compound  system  theory  remark  d(Ga–O) between the attacked and leaving atoms [Å]  distance from the molecule-derived O to the attacked Ga site [Å]  distance of the transferred hydrogen atom from the molecule's oxygen atom [Å]  distance between the leaving O and the transferred H [Å]
InGaZnO4 with an amorphous structure  reaction Ga-O + H2O → Ga-OH + H-O of one molecule with one Ga-O bond, in the product, for one typical 1.84 Å Ga–O bond, with the attacked Ga bonded to 4 O and the leaving O to 2 Ga and 1 Zn at 118° and 122° to the bond  r2SCAN+rVV10  a learned potential made the glass; other bonds change too; the attacked bond doesn't fully break  1.96  2.05  3.78  1.00